formula & case & functional & remark & result \\
\hline
amorphous InGaZnO_x (In/Ga/Zn molar ratio 2/1/1) & Zn atom (bonded to 4 O; to 5 O without the defect; 3.72 Å from the defect) at an O vacancy holding one H (charge +1; as H on metal; the missing O was bonded to 1 In, 1 Ga and 1 Zn; nearest metals Zn at 1.7 Å, In at 2.1 Å, Ga at 2.5 Å, Ga at 3.0 Å and Zn at 3.6 Å) & r2SCAN & such values missed their lab check; a learned potential made the glass; includes a lasting rearrangement of the glass & electric quadrupole interaction constant C_Q(⁶⁷Zn) -21.9 MHz; asymmetry parameter of the nuclear quadrupole interaction 0.41 \\
a-InGaZnO4 obtained at a quenching rate of 270 K ps⁻¹ & Zn atom (bonded to 4 O; 3.35 Å from the defect) at interstitial H (charge -1; as H on metal; nearest metals Zn at 1.6 Å, Ga at 2.4 Å, Ga at 2.6 Å, Zn at 3.3 Å and Zn at 3.4 Å) & LAK on r2SCAN geometries & such values missed their lab check; a learned potential made the glass; usually not the lowest form at this charge; includes a lasting rearrangement of the glass & electric quadrupole interaction constant C_Q(⁶⁷Zn) 22.1 MHz \\